Calculated properties

formula, system, method, remark, segregation energy E_seg relative to the slab center (negative = favorable) [eV per N]
freestanding (101)-oriented tetragonal ZrO2 (P42/nmc) thin film with a thickness of 6 cation layers, "indexed on a 3.6 × 3.6 × 5.2 Å cell, bare, doped with 1 N for O and 1 F for O per 45 Å² cell, dopants in the second cation layer", LDA on r2SCAN+rVV10 geometries, the same calculation in r2SCAN+rVV10 missed its lab check, 0.002
free-standing (-111) slab of monoclinic (P21/c) HfO2 with 6 cation layers, "bare, doped with 2 N for O and 1 O vacancy per 44 Å² cell, dopants in the second cation layer", r2SCAN+rVV10, this method missed its lab check; includes a move of the O vacancy to the surface, -0.488